{"compound": "CaGa4La", "space_group": "#216", "system": "in the CaLaAl4 lattice", "method": "mBEEF", "density of electronic states g(E) within roughly 0.2 eV on either side of the Fermi level [states/eV per atom]": 0.554}
{"compound": "MnRhPdGa", "space_group": "F-43m", "method": "PBEsol", "density of electronic states g(E) within roughly 0.2 eV on either side of the Fermi level [states/eV per atom]": 0.566, "average Fermi velocity [10⁵ m/s]": 4.190, "spin polarization around the Fermi energy [%]": -28.44, "largest on-site spin moment [Bohr magnetons]": 3.677}
{"compound": "EuLaPd2As2", "space_group": "P-3m1", "method": "PBEsol+SOC", "density of electronic states g(E) within roughly 0.2 eV on either side of the Fermi level [states/eV per atom]": 1.327, "largest on-site spin moment [Bohr magnetons]": 6.390, "maximum magnitude of the site-projected orbital moment [Bohr magnetons]": 0.618}
{"compound": "L12 Pd3Ti", "system": "uniaxial [111] strain of -2.4%", "method": "rMS-RPBEl", "density of electronic states g(E) within roughly 0.2 eV on either side of the Fermi level [states/eV per atom]": 0.402, "average Fermi velocity [10⁵ m/s]": 2.496, "strain energy Es [meV per atom]": 8.521, "uniaxial stress (+ tensile, − compressive) [GPa]": -7.733}
{"compound": "Pt2S2Se4Ta", "space_group": "#156", "method": "PBEsol", "density of electronic states g(E) within roughly 0.2 eV on either side of the Fermi level [states/eV per atom]": 0.274}
{"compound": "Mo4AlGeC2", "space_group": "P-6m2", "system": "+1.2% biaxial strain in the (10-10) plane", "method": "PBEsol", "density of electronic states g(E) within roughly 0.2 eV on either side of the Fermi level [states/eV per atom]": 0.572, "strain energy Es [meV per atom]": 4.588, "average in-plane stress (tensile positive) [GPa]": 4.543}
{"compound": "Y2OsPt3Si4", "space_group": "P-4m2", "system": "+2.4% biaxial strain in the (001) plane, other dimensions held", "method": "HSE06", "density of electronic states g(E) within roughly 0.2 eV on either side of the Fermi level [states/eV per atom]": 0.244, "strain energy Es [meV per atom]": 23.62, "average in-plane stress (tensile positive) [GPa]": 8.859}
{"compound": "Cl6In2RbTi", "space_group": "#146", "system": "+1.5% (0001) biaxial strain, out-of-plane dimension fixed", "method": "PBEsol", "density of electronic states g(E) within roughly 0.2 eV on either side of the Fermi level [states/eV per atom]": 0.686, "spin polarization around the Fermi energy [%]": 100, "largest on-site spin moment [Bohr magnetons]": 0.870, "strain energy Es [meV per atom]": 1.688, "average in-plane stress (tensile positive) [GPa]": 0.673}
{"compound": "CrHfMnO6", "space_group": "#149", "system": "in the TiMnCrO6 lattice", "method": "r2SCAN", "density of electronic states g(E) within roughly 0.2 eV on either side of the Fermi level [states/eV per atom]": 0.381, "spin polarization around the Fermi energy [%]": 100, "largest on-site spin moment [Bohr magnetons]": 2.752}
{"compound": "A15 IrTi3", "system": "uniaxial [001] strain of +1%", "method": "PBEsol", "density of electronic states g(E) within roughly 0.2 eV on either side of the Fermi level [states/eV per atom]": 1.341, "strain energy Es [meV per atom]": 0.234, "uniaxial stress (+ tensile, − compressive) [GPa]": 0.586}
{"compound": "Fe2Hf2In", "space_group": "#127", "method": "AM05", "density of electronic states g(E) within roughly 0.2 eV on either side of the Fermi level [states/eV per atom]": 0.899, "spin polarization around the Fermi energy [%]": -20.01, "largest on-site spin moment [Bohr magnetons]": 1.476}
{"compound": "SnV7", "space_group": "#139", "method": "LDA (VWN)", "density of electronic states g(E) within roughly 0.2 eV on either side of the Fermi level [states/eV per atom]": 1.328}
{"compound": "AlC2RuZr4", "space_group": "#187", "system": "at p = 4 GPa", "method": "PBEsol", "density of electronic states g(E) within roughly 0.2 eV on either side of the Fermi level [states/eV per atom]": 0.588}
{"compound": "AlGaZn2", "space_group": "#12", "system": "-1.2% equibiaxial strain in (001)", "method": "LDA", "remark": "doubtful: the k-mesh, or the interpolation on it, may be too coarse", "density of electronic states g(E) within roughly 0.2 eV on either side of the Fermi level [states/eV per atom]": 0.274, "average Fermi velocity [10⁵ m/s]": 14.21}
{"compound": "Ag2IrMo2Pt3", "space_group": "#25", "method": "r2SCAN", "density of electronic states g(E) within roughly 0.2 eV on either side of the Fermi level [states/eV per atom]": 0.898, "shear modulus (VRH average) [GPa]": 73.37, "Hill Young's modulus EH [GPa]": 200.0, "isotropic Poisson ratio (VRH)": 0.363, "longitudinal wave speed cL in a polycrystal [km s⁻¹]": 4.631, "shear sound speed (polycrystalline) [km s⁻¹]": 2.147}
{"compound": "Ag5Cu3", "space_group": "#10", "system": "+0.8% equibiaxial strain in (001)", "method": "HSE06", "density of electronic states g(E) within roughly 0.2 eV on either side of the Fermi level [states/eV per atom]": 0.251}